DFT results

hexagonal Nb3Ti3GeSi2 [P-62m]; r2SCAN meta-GGA; formation energy from the elements -0.7 eV/atom
rhombohedral PbFeO3 [R-3]; rVV10 (remark: doubtful); formation energy from the elements -1.4 eV/atom